Simulation summary

formula & theory & remark & electronic dielectric constant & static dielectric constant \\
\hline
a-Si$_{33.5}$Al$_{4.1}$O$_{40.5}$N$_{21.8}$ & r2SCAN+rVV10 & a learned potential made the glass & 2.83 & 5.73 \\
a-Zr$_{31.7}$Ba$_{5.6}$O$_{50.2}$N$_{12.5}$ & r2SCAN+rVV10 & a learned potential made the glass & 5.10 & 25.4 \\
amorphous Ge26Te50Se24 & r2SCAN+rVV10 & a learned potential made the glass & 12.0 & 20.7 \\
amorphous germanium-antimony-sulfur (29 at.% Ge, 18 at.% Sb and 53 at.% S) & r2SCAN+rVV10 & a learned potential made the glass & 8.89 & 18.8 \\